At the DFT-PBEsol level, Na4SeSO8 (F222) (remark: doubtful) shows a hole mass (harmonic mean over directions) of 5.090 m_e. At the DFT-PBE level, the indium gallium aluminum nitride In2Ga2AlN5 (C222_1) (+0.5% [010] uniaxial strain) shows a hole mass (harmonic mean over directions) of 0.264 m_e, an energy relative to the unstrained cell of 0.127 meV/atom and a uniaxial stress, positive in tension of 0.640 GPa. According to DFT (LDA), the strontium zirconium hafnium oxide Sr2ZrHfO6 (P4/mmm) (remark: doubtful) has a hole mass (harmonic mean over directions) of 1.244 m_e. According to DFT-PBE, Li4TeO5 (P-1) ((010) in-plane biaxial strain of -1.5%) has a hole mass (harmonic mean over directions) of 2.210 m_e. At the DFT-PBEsol level, the potassium scandium zirconium oxide KScZr2O6 (Pmm2) (pressure: 6 GPa) (remark: doubtful) shows a hole mass (harmonic mean over directions) of 2.155 m_e. At the DFT-PBE level, Pb8S6SeTe (R-3m) (remark: doubtful) shows a hole mass (harmonic mean over directions) of 0.148 m_e. According to DFT-PBEsol, In4SeS3 (Pm) has a hole mass (harmonic mean over directions) of 0.314 m_e, a shear modulus (Hill average) of 19.98 GPa, a Young's modulus (Hill average) of 49.77 GPa, a Poisson's ratio (Hill average) of 0.245 and a longitudinal speed of sound in a polycrystal of 3.268 km/s. According to BLYP, the indium gallium aluminum nitride In2GaAlN4 (Cm) (+1.5% [100] uniaxial strain) has a hole mass (harmonic mean over directions) of 0.308 m_e. According to DFT-PBEsol, γ-CuBr (F-43m) (+1% biaxial strain in the (111) plane) has a hole mass (harmonic mean over directions) of 0.360 m_e, an energy relative to the unstrained cell of 0.698 meV/atom and a mean in-plane stress, positive in tension of 0.761 GPa. Experiment gives unstrained CuBr (F-43m) a hole mass of 1.4 m_e (weighted average). According to DFT-PBE, SnC2Si9 (P3) (under biaxial strain of +2% in the (0001) plane, other dimensions fixed) has a hole mass (harmonic mean over directions) of 0.333 m_e, an energy relative to the unstrained cell of 11.56 meV/atom and a mean in-plane stress, positive in tension of 5.147 GPa. At the PBE+D3(BJ) level, Ga4TeSe2S (P3m1) (remark: doubtful) shows a hole mass (harmonic mean over directions) of 0.382 m_e. At the DFT-PBEsol level, sillimanite (Al2SiO5) (Pnma) shows a hole mass (harmonic mean over directions) of 2.422 m_e. At the DFT-r2SCAN level, Mg6Se5Te (P3m1) shows a hole mass (harmonic mean over directions) of 0.549 m_e, a shear modulus (Hill average) of 16.46 GPa, a Young's modulus (Hill average) of 44.19 GPa, an elastic constant C11 of 70.86 GPa and an elastic constant C12 of 38.28 GPa. At the DFT-PBEsol level, Mg4SSeTe2 (Pm) (remark: doubtful) shows a hole mass (harmonic mean over directions) of 0.467 m_e. According to DFT-PBE, Cs2ClBr (C2/m) (+1.6% biaxial strain in the (001) plane) (remark: doubtful) has a hole mass (harmonic mean over directions) of 2.598 m_e. According to DFT-PBE, the scandium gallium oxide ScGa3O6 (R3) has a hole mass (harmonic mean over directions) of 2.027 m_e. According to WC, Pb2CaMoO6 (Fm-3m) (remark: doubtful) has a hole mass (harmonic mean over directions) of 1.897 m_e. According to DFT-r2SCAN, Ba3HfTi2O9 (Pmm2) (+1.6% biaxial strain in the (001) plane) (remark: doubtful) has a hole mass (harmonic mean over directions) of 1.293 m_e and an energy relative to the unstrained cell of 6.749 meV/atom. At the DFT (LDA) level, the magnesium zinc oxide Mg2Zn3O5 (R-3m) (pressure: 6 GPa) shows a hole mass (harmonic mean over directions) of 1.202 m_e. At the DFT-PBE level, TaSbO5 (Cmcm) (remark: doubtful) shows a hole mass (harmonic mean over directions) of 1.586 m_e. According to GFN1-xTB (tight binding), B6N5Sb (P-62m) (remark: doubtful: the gap is so narrow that the bands may be inverted) has a hole mass (harmonic mean over directions) of 0.147 m_e. At the DFT (LDA) level, the tungsten molybdenum oxide WMoO6 (Amm2) (-1.5% [010] uniaxial strain) (remark: doubtful) shows a hole mass (harmonic mean over directions) of 1.516 m_e. According to PBE+D3(BJ), the tungsten molybdenum sulfide WMo2S6 (P3m1) (+1% [11-20] uniaxial strain) has a hole mass (harmonic mean over directions) of 0.658 m_e, an energy relative to the unstrained cell of 1.104 meV/atom and a uniaxial stress, positive in tension of 2.145 GPa. At the DFT-PBE level, SnSiO4 (F-43m) (remark: doubtful) shows a hole mass (harmonic mean over directions) of 2.542 m_e.